Calculated properties

We ran rev-vdW-DF2 on Si2Cl6 adsorbed on Si-terminated NiSi2(111) precovered with 15.6 Si per nm² (1.15 nm² cell) (remark: this method missed its lab check on clean surfaces) and found that its Ead (negative = bound) is -0.45 eV and its change in adsorption energy relative to the clean surface (positive = weaker binding) is 0.05 eV.
When NH3 on Ru(10-15) precovered with C7H11 (2,4-dimethylpentadienyl) at 1.2 per nm² (1.69 nm² cell, dmpd: 2,4-dimethylpentadienyl) is calculated with optB88-vdW//rev-vdW-DF2 (remark: the same calculation in rev-vdW-DF2 missed its lab check on clean surfaces), the Ead (negative = bound) is -1.21 eV.
When AlEt3 adsorbed on Si(111), with one Cl on each top Si atom (coverage 0.87 per nm², intact) is calculated with rev-vdW-DF2//r²SCAN+rVV10 (remark: not checked against measurements; counts from the monomer, though the vapour can be largely dimers), the energy of adsorption, negative when adsorption is favorable is -0.50 eV.
We ran optB88-vdW//rev-vdW-DF2 on AlH2Cl adsorbed on Al/Cu-terminated η2-CuAl(001) (axes b < c < a) (remark: the same calculation in rev-vdW-DF2 missed its lab check) and found that its Ead (negative = bound) is -2.12 eV and its formation energy w.r.t. Al(s) + HCl(g) + H2(g) is -2.51 eV.
When XeF2 adsorbed on bare hexagonal La2O3(0001) (coverage 0.83 per nm², intact) is calculated with RPBE-D3//r²SCAN+rVV10 (remark: not checked against measurements; at best metastable, as a reacted form is lower in r2SCAN+rVV10), the energy of adsorption, negative when adsorption is favorable is -0.37 eV.
When EtSH adsorbed on InP(100)-(2×2), ending in P dimers with one H each (coverage 0.72 per nm², intact) is calculated with HSE06-D3//r²SCAN+rVV10 (remark: not checked against measurements), the energy of adsorption, negative when adsorption is favorable is -0.65 eV.
We ran rev-vdW-DF2 on TaF5 adsorbed on the Si-terminated TaSi2(10-12) surface precovered with 11.8 Si atoms/nm² (1.53 nm² cell) (remark: this method missed its lab check on clean surfaces) and found that its Ead (negative = bound) is -0.81 eV and its change in adsorption energy relative to the clean surface (positive = weaker binding) is -0.09 eV.
We ran ωB97M-V//r²SCAN+rVV10 on BCl3 on GaAs(110) with OH on all top Ga sites and H on all top As sites, one per site (coverage 0.74 per nm², intact) (remark: not checked against measurements; the surface is metastable, as it has a lower form; at best metastable, as a reacted form is lower in r2SCAN+rVV10) and found that its energy of adsorption, negative when adsorption is favorable is -1.81 eV.